Computed values

Co(SiCl3)(CO)2⁺ + CO dissociation channel of isolated Co(SiCl3)(CO)3⁺ | ωB97M-V//ωB97X-D3(BJ) (remark: not checked against measurements; far from the other functionals; the double hybrid and the other functionals disagree) | E_diss at 0 K: 0.93 eV
bare CoSi2(111) slab whose topmost trilayer is Si–Co–Si, C atom (bonded to O, and to Co of the surface) of intact adsorbed CO, at a coverage of 0.91/nm² | PBEsol ΔSCF on r2SCAN+rVV10 geometries (remark: not checked against measurements) | C 1s binding energy plus the adsorbate-free surface's work function minus the 1s binding energy of C bonded to O in gaseous CO: -5.14 eV